Computed values

freestanding (-111)-oriented monoclinic Hf0.5Zr0.5O2 (P21/c) thin film with a thickness of 4 cation layers, Hf planes alternating with Zr planes, no capping or adsorbates | HSE06 on r2SCAN+rVV10 geometries (remark: not checked against measurements) | surface energy (mean of both faces) 1.08 J/m2 | ΔE vs. bulk monoclinic (P21/c) 370.6 meV per cation | absolute electrostatic potential energy difference between the vacuum regions on either side of the slab 0.01 eV
substrate-free ZrO2 film 16 cation layers thick, cut parallel to the (100) plane of the tetragonal P42/nmc crystal, indexed with a = 3.6 Å, b = 3.6 Å, c = 5.2 Å, no adsorbates | one-shot HSE06 on r2SCAN+rVV10 orbitals and geometries (remark: not checked against measurements) | surface energy (mean of both faces) 1.26 J/m2 | ΔE vs. bulk monoclinic (P21/c) 280.6 meV per cation | E_rel of the parent crystal (reference: bulk monoclinic P21/c) 96.6 meV per cation
a free-standing (111) film of 2 cation layers cut from cubic (Fm-3m) HfO2, bare | PBEsol on r2SCAN+rVV10 geometries (remark: not checked against measurements) | surface energy (mean of both faces) 1.01 J/m2 | ΔE vs. bulk monoclinic (P21/c) 897.0 meV per cation | E_rel of the parent crystal (reference: bulk monoclinic P21/c) 203.4 meV per cation | absolute electrostatic potential energy difference between the vacuum regions on either side of the slab 0.00 eV